Calculated properties

O_N substitution in the TiN(111)/amorphous HfO2/TiN(111) sandwich containing 5.2 extra O per nm², electrode side of interface 1, 1.1 Å from the interface, 6 Ti neighbours, 8.6×10¹³ /cm² by r²SCAN (remark: one site in one model; not checked against measurements) => formation energy at the metal gate Fermi level, chemical potentials from O2 and N2 molecules -1.26 eV
Al on Zr's site in a stack of amorphous ZrO2 between TiN(001) electrodes with 5.2 more O per nm², 8.4 Å from the electrode's outer plane at interface 1, in the amorphous ZrO2, at a site bonded to 6 O, 8.6×10¹³ per cm² by r²SCAN (remark: one site in one model; includes a wider rearrangement of the stack; not checked against measurements) => formation enthalpy at the electrode's Fermi energy, relative to fcc Al and hcp Zr metals 2.01 eV